DFT results

NiLi2O2 (P-3m1) by PBEsol -> largest atomic spin magnetic moment 1.519 Bohr magnetons
VY2O5 (C2/c) by r2SCAN+D3(BJ) -> largest atomic spin magnetic moment 0.692 Bohr magnetons
CdV2Cl6 (C2/m), 2D form, 1 ML by r2SCAN+rVV10 (remark: not the ground state) -> largest atomic spin magnetic moment 2.622 Bohr magnetons
PuBr3 (P63/m) by BEEF-vdW -> largest atomic spin magnetic moment 5.073 Bohr magnetons
CuMg2As2O8 (P-1) by HISS -> largest atomic spin magnetic moment 0.798 Bohr magnetons
MnK2GeF6 (R-3) by r2SCAN -> largest atomic spin magnetic moment 4.393 Bohr magnetons
strontium tetrafluoroberyllate (SrBeF4) (P21/c), Ga_Be, 1 of 8 replaced by r2SCAN (remark: doubtful: two programs disagree under PBEsol) -> largest atomic spin magnetic moment 0.165 Bohr magnetons
VAgRb2Se4 (100) surface (Fddd), 5.9-Å-thick slab by HSE06 -> largest atomic spin magnetic moment 2.151 Bohr magnetons